| compound | space group | functional | bulk modulus B_0 [GPa] |
|---|---|---|---|
| V₂Nb₂CN₃ | Pm | GGA-PBEsol | 273 |
| ordered Ba₀.₅Sr₀.₅CaSi | Pmn2₁ | GGA-PBEsol | 36 |
| NiIr | P4/mmm | GGA-PBEsol | 310 |
| CuAgBa₂ | R3m | HISS | 16 |